1. Sn₃AgZr₅ in #193, substitutional gallium impurity at the tin site (Ga_{Sn}), 16.7% Ga doping: DFT-r2SCAN cell length a 8.683 angstrom, cell parameter along the c axis 5.907 angstrom, average nearest-neighbor distance at the 9-coordinate dopant site 2.992 angstrom, relative change in volume per atom -1.407 %
2. BeHfSi in P63/mmc: DFT-r2SCAN cell length a 3.698 angstrom, cell parameter along the c axis 7.099 angstrom
3. ZnCu₂SiS₄ in #31, substitutional antimony impurity at the zinc site (Sb_{Zn}), site fraction 1/4: DFT-r2SCAN cell length a 7.584 angstrom, b-axis length 6.336 angstrom, cell parameter along the c axis 6.153 angstrom, average nearest-neighbor distance at the 4-coordinate dopant site 2.737 angstrom, relative change in volume per atom 3.151 %
4. Sr2Ir2InSi in P4mm, Hf substituting for Sr (9-fold site), 1 in 8: DFT-r2SCAN cell length a 4.307 angstrom, cell parameter along the c axis 7.691 angstrom, average nearest-neighbor distance at the 9-coordinate dopant site 2.873 angstrom, relative change in volume per atom -2.294 %
5. Pt₄TiS₄Se₆ in #156: r2SCAN+D3(BJ) cell length a 3.626 angstrom, cell parameter along the c axis 26.91 angstrom
6. GaIn₃As₂Sb₂ in #25, substitutional aluminum impurity at the indium site (Al_{In}) (site 2 of 2), site fraction 1/12: DFT-r2SCAN cell length a 4.371 angstrom, b-axis length 8.788 angstrom, cell parameter along the c axis 6.214 angstrom, average nearest-neighbor distance at the 4-coordinate dopant site 2.588 angstrom, relative change in volume per atom -1.277 %
7. ZrHf₂Se₆ in #12: r2SCAN+D3(BJ) cell length a 13.98 angstrom, b-axis length 3.760 angstrom, cell parameter along the c axis 8.982 angstrom, crystal density 6.742 g cm⁻³, average nearest-neighbor distance ⟨d_NN⟩ 2.664 angstrom, conventional unit-cell parameter β 105.8 °
8. L11 PtCu in R-3m, Au substituting for Pt, 1 in 16: DFT-r2SCAN cell length a 2.731 angstrom, cell parameter along the c axis 12.71 angstrom, average nearest-neighbor distance at the 12-coordinate dopant site 2.708 angstrom, relative change in volume per atom 0.506 %